crystal  symmetry  system  functional  remark  result
sapphire (Al₂O₃)  -  nearest-neighbor Hf(Al)–Hf(Al) pair, charge +1, spin 1/2, about D3 symmetry, nucleus: O with 4 Al at 1.87 to 1.98 Å, 3.59 Å from the atom with the most spin, mean of 3 alike  r2SCAN on HSE06 geometries  in a test radical the isotropic part was over 25% off the all-electron value  ¹⁷O isotropic hyperfine coupling constant -1.15 MHz; anisotropic part b of the ¹⁷O hyperfine interaction (A∥ = a_iso + 2b) -0.19 MHz
monoclinic HfO₂  -  nearest-neighbor Oᵢ–Zr(Hf) pair, charge -1, spin 1/2, about C1 symmetry, nucleus: O with 2 Hf at 2.04 to 2.14 Å and 1 Zr at 2.06 Å, 2.52 Å from the atom with the most spin  PBEsol on HSE06 geometries  this charge is never the stable one  ¹⁷O isotropic hyperfine coupling constant -6.08 MHz; anisotropic part b of the ¹⁷O hyperfine interaction (A∥ = a_iso + 2b) -7.08 MHz; quadrupolar coupling constant χ of oxygen-17 0.67 MHz; Voronoi atomic spin population ρ 0.043 electrons
rutile TiO2  P42/mnm  Ru on Ti's site, charge +2, spin 1, about C2 symmetry, nucleus: O with 1 Ru at 1.84 Å and 2 Ti at 2.12 to 2.13 Å, 1.84 Å from the atom with the most spin, mean of 2 alike  HSE06  -  ¹⁷O isotropic hyperfine coupling constant -0.34 MHz; anisotropic part b of the ¹⁷O hyperfine interaction (A∥ = a_iso + 2b) -10.8 MHz; quadrupolar coupling constant χ of oxygen-17 -3.08 MHz; η_EFG 0.49; Voronoi atomic spin population ρ 0.037 electrons; spin-up minus spin-down p occupation in the atom's PAW sphere 0.021 electrons
cubic O₃Y₂  Ia3̄, no. 206  nearest-neighbor Ge(Y)–Ge(Y) pair, charge +1, spin 1/2, on the Y site with 6 O at a mean 2.28 Å and the Y site with 6 O at a mean 2.28 Å, about C1 symmetry, nucleus: O with 3 Y at 2.17 to 2.23 Å, 2.6 Å from the atom with the most spin  DD-PBE0 on HSE06 geometries  this charge is never the stable one  ¹⁷O isotropic hyperfine coupling constant -43.7 MHz; anisotropic part b of the ¹⁷O hyperfine interaction (A∥ = a_iso + 2b) -10.5 MHz; quadrupolar coupling constant χ of oxygen-17 -1.98 MHz; Voronoi atomic spin population ρ 0.079 electrons
ordered Hf₀.₅Zr₀.₅O₂  Pc, no. 7  nearest-neighbor Vac(O)–La(Hf) pair, polar orthorhombic phase, Hf and Zr in alternate (001) planes, charge 0, spin 1/2, on the O site with 2 Hf and 1 Zr at a mean 2.11 Å, about C1 symmetry, nucleus: O with 1 Hf at 2.10 Å, 2 Zr at 2.13 to 2.26 Å and 1 La at 2.49 Å, 5.95 Å from the atom with the most spin  r2SCAN on HSE06 geometries  in a test radical the isotropic part was over 25% off the all-electron value  ¹⁷O isotropic hyperfine coupling constant -8.73 MHz; anisotropic part b of the ¹⁷O hyperfine interaction (A∥ = a_iso + 2b) -1.17 MHz
hexagonal La₂O₃  P3̄m1, no. 164  nearest-neighbor Si(La)–Ge(La) pair, charge -1, spin 1/2, about C1 symmetry, nucleus: O with 3 La at 2.24 to 2.32 Å, 3.15 Å from the atom with the most spin  r2SCAN on HSE06 geometries  this charge is never the stable one; in a test radical the isotropic part was over 25% off the all-electron value  ¹⁷O isotropic hyperfine coupling constant -14.1 MHz; anisotropic part b of the ¹⁷O hyperfine interaction (A∥ = a_iso + 2b) -2.43 MHz
bixbyite In₂O₃  -  Tc(In), charge +1, spin 3/2, on the In site with 6 O at a mean 2.18 Å, about S6 symmetry, nucleus: O with 4 In at 2.12 to 2.24 Å, 4.01 Å from the atom with the most spin, mean of 6 alike  DD-PBE0 on HSE06 geometries  -  ¹⁷O isotropic hyperfine coupling constant -0.41 MHz; anisotropic part b of the ¹⁷O hyperfine interaction (A∥ = a_iso + 2b) -0.17 MHz; quadrupolar coupling constant χ of oxygen-17 1.63 MHz; Voronoi atomic spin population ρ 0.001 electrons
β-Ga₂O₃  -  K(Ga), charge -1, spin 1/2, on the Ga site with 6 O at a mean 2.00 Å, about C1 symmetry, nucleus: O with 2 Ga at 1.91 to 2.08 Å and 1 K at 2.35 Å, with the most spin  PBEsol on HSE06 geometries  this charge is never the stable one  ¹⁷O isotropic hyperfine coupling constant -33.6 MHz; anisotropic part b of the ¹⁷O hyperfine interaction (A∥ = a_iso + 2b) -85.4 MHz; quadrupolar coupling constant χ of oxygen-17 -7.11 MHz; Voronoi atomic spin population ρ 0.575 electrons
baddeleyite (O₂Zr)  -  nearest-neighbor Si(Zr)–F(O) pair, charge 0, spin 1/2, on the O site with 4 Zr at a mean 2.21 Å, about C1 symmetry, nucleus: O with 1 Si at 1.68 Å and 2 Zr at 2.15 Å, 1.68 Å from the atom with the most spin  PBEsol on HSE06 geometries  this charge is never the stable one  ¹⁷O isotropic hyperfine coupling constant -25.2 MHz; anisotropic part b of the ¹⁷O hyperfine interaction (A∥ = a_iso + 2b) -7.48 MHz; quadrupolar coupling constant χ of oxygen-17 2.08 MHz; Voronoi atomic spin population ρ 0.046 electrons
wurtzite ZnO  P63mc  Cu on Zn's site next to N on O's site, charge +3, spin 1/2, about Cs symmetry, nucleus: O with 4 Zn at 1.91 to 2.10 Å, 4.01 Å from the atom with the most spin  HSE06  may be spin-contaminated  ¹⁷O isotropic hyperfine coupling constant 8.46 MHz; anisotropic part b of the ¹⁷O hyperfine interaction (A∥ = a_iso + 2b) 2.46 MHz; quadrupolar coupling constant χ of oxygen-17 -0.94 MHz; η_EFG 0.03; Voronoi atomic spin population ρ -0.013 electrons; s-orbital spin population in the atom's PAW sphere -0.001 electrons
ZrSiO4  I41/amd  vacancy of O next to a vacancy of O, charge -1, spin 1/2, about C2 symmetry, nucleus: O with 1 Si at 1.63 Å and 2 Zr at 2.14 to 2.27 Å, 4.03 Å from the atom with the most spin, mean of 2 alike  HSE06  this charge is never the stable one  ¹⁷O isotropic hyperfine coupling constant -2.09 MHz; anisotropic part b of the ¹⁷O hyperfine interaction (A∥ = a_iso + 2b) -0.35 MHz; Voronoi atomic spin population ρ 0.004 electrons; spin-up minus spin-down p occupation in the atom's PAW sphere 0.001 electrons
tetragonal O₃SrTi  I4/mcm, no. 140  nearest-neighbor F(O)–Al(Ti) pair, charge +1, spin 1/2, on the O site with 4 Sr and 2 Ti at a mean 2.49 Å, about C1 symmetry, nucleus: O with 2 Ti at 1.94 to 1.99 Å and 3 Sr at 2.62 to 2.83 Å, 2.83 Å from the atom with the most spin  r2SCAN on HSE06 geometries  some of the distortion may be the host's own; in a test radical the isotropic part was over 25% off the all-electron value  ¹⁷O isotropic hyperfine coupling constant -8.39 MHz; anisotropic part b of the ¹⁷O hyperfine interaction (A∥ = a_iso + 2b) -7.17 MHz